Simulation summary

We ran r2SCAN on ordered YAs0.5Sb0.5 (No. 123) and found that its lattice constant a is 4.262 Å, its lattice constant c is 6.033 Å, its density is 5.675 g/cm³ and its mean distance to the nearest neighbour is 3.014 Å.
We ran r2SCAN on ordered HgSe0.75Te0.25 (No. 160) (-2% biaxial strain in the (0001) plane) and found that its calculated band gap is 0.00 eV.
We ran LDA (VWN) on Sc5Pt4Sn (No. 123) (+1.6% uniaxial strain along [100]) and found that its density of states within about 0.2 eV of the Fermi level is 0.675 states/eV per atom.
When TiRuO3 (R3c) is calculated with PBEsol, the hole mass (harmonic mean over directions) is 0.581 m_e.
We ran PET-OMat-S (machine-learned potential) on Ti6Si2BC (No. 12) and found that its formation energy is -0.71 eV/atom.
We ran revTPSS on CdHgSSe (No. 119) (remark: doubtful: it includes the strain energy of another functional's geometry) and found that its formation energy is -0.33 eV/atom.
When ordered Sr0.5Ca0.5F2 (No. 123) is calculated with r2SCAN, the hole mass (harmonic mean over directions) is 3.443 m_e.
We ran PBEsol on LaScAg2Cd2As4 (No. 156) (on the lattice of LaScAg2Cd2P4) and found that its calculated smallest direct gap is 0.394 eV.
When InCu3Se2 (No. 12) is calculated with MACE-MPA-0 (machine-learned potential), the volume is 19.9 Å³/atom.
When Ba2ZnO3 (No. 71) (-1% uniaxial strain along [100]) is calculated with GLLB-SC, the electron effective mass is 0.50 m_e.
When Ru3Pt2NiAl2 (P4/mmm) (+5.4% shear strain between [001] and [110]) is calculated with LAK, the density of states within about 0.2 eV of the Fermi level is 0.929 states/eV per atom.
We ran PBEsol+D3(BJ) on BaCdAsF (No. 129) (+1.5% uniaxial strain along [001]) and found that its hole mass (harmonic mean over directions) is 0.347 m_e, its energy relative to the unstrained cell is 0.577 meV/atom and its uniaxial stress, positive in tension is 0.668 GPa.